First-principles data

We ran r2SCAN+rVV10 on the reaction RuCp2 → C10H9Ru* + H* (by C-H scission, with further changes of bonds; RuCp2 = bis(cyclopentadienyl)ruthenium) on clean C54-TiSi2(001) (supercell area of 1.57 nm²) (remark: other bonds change too; the slab has a lower form) and found that its Bader partial charge on the reacting Ti atom in the transition-state structure is 1.42 e, its Bader partial charge on the reacting C atom in the transition-state structure is -0.44 e and its Bader partial charge on the reacting H atom in the transition-state structure is -0.16 e. We ran HSE06 on substitutional molybdenum on the germanium site in cristobalite-like GeSe2 (space group I-42d) (remark: less sure for a partly filled d or f shell; a charge may not be stable; the host's gap may be too narrow) and found that its E(-1/0) - E_VBM is 1.74 eV, its E_CBM - E(-1/0) is 0.73 eV, its E(-2/-1) - E_VBM is 1.84 eV and its E_CBM - E(-2/-1) is 0.64 eV.